crystal	space group	system	theory	remark	result
CrB-type scandium monosilicide	-	-	r2SCAN	-	superconducting transition temperature for μ* = 0.10 0.00 K; superconducting transition temperature for μ* = 0.16 0.00 K
barium zirconate	Imma, no. 74	conduction electrons	HSE06 + SOC	-	maximum PF/τ at room temperature 12 ×10¹⁰ W/(m K² s); maximum PF/τ at 600 K 39 ×10¹⁰ W/(m K² s); maximum PF/τ at 900 K 75 ×10¹⁰ W/(m K² s)
thallium hexafluoroarsenate	R-3, no. 148	-	r2SCAN	-	vib. free energy (50 K) 55 meV per atom; vib. free energy (100 K) 50 meV per atom; vib. free energy (200 K) 31 meV per atom; vib. free energy (298 K) 4 meV per atom; vib. free energy (600 K) -115 meV per atom; vib. free energy (1000 K) -329 meV per atom
LiMnFeF6	P321	-	r2SCAN+U and HSE06	signs depend on the cell's orientation	e11 component of the piezoelectric stress tensor 0.04 C/m2; e14 component of the piezoelectric stress tensor 0.20 C/m2
Sr3B2S6	C2/c, no. 15	T = 300 K	r2SCAN	-	a-axis lattice thermal conductivity of a single 100 nm grain 1.5 W/(m K); intragrain lattice thermal conductivity along b for a grain size of 100 nm 1.2 W/(m K); intragrain lattice thermal conductivity along c for a grain size of 100 nm 1.1 W/(m K)
La5Pd2O12	C2/m, no. 12	-	r2SCAN	-	La-projected mean phonon frequency 134 cm-1; Pd-projected mean phonon frequency 258 cm-1; O-projected mean phonon frequency 378 cm-1
actinium chloride	P6_3/m, no. 176	T = 300 K	r2SCAN+rVV10	-	frequency at which the normalised accumulated lattice thermal conductivity for 100 nm crystallites reaches 50% 46 cm-1; frequency at which the normalised accumulated lattice thermal conductivity for 100 nm crystallites reaches 90% 135 cm-1
Ba6Sc2W3O18	R-3m, no. 166	-	r2SCAN	-	ε_s 32.6
zinc metasilicate ilmenite	-	-	r2SCAN	-	one-dimensional r.m.s. amplitude of vibration of zinc atoms at 0 K 0.041 Å; one-dimensional r.m.s. amplitude of vibration of silicon atoms at 0 K 0.039 Å; one-dimensional r.m.s. amplitude of vibration of oxygen atoms at 0 K 0.049 Å
tungsten diselenide	P-6m2, no. 187	T = 300 K	r2SCAN+rVV10	-	size of cubic forces relative to harmonic forces in per cent for classical thermal motion 13; 4ph percentage of the scattering rate of heat-carrying modes 2; Wigner coherence term as a percentage of total κ_L 0.00
HgGeSe	P2_1/m, no. 11	-	r2SCAN+rVV10	-	DOS at the Fermi level (SOC included) 0.10 per eV per atom
I-copper tungsten sulfide	-	T = 600 K	r2SCAN+rVV10	-	median v_g (heat carriers, highest-κ direction) 2.0 km s⁻¹; median lifetime of heat-carrying phonons along the direction of highest thermal conductivity 8.2 ps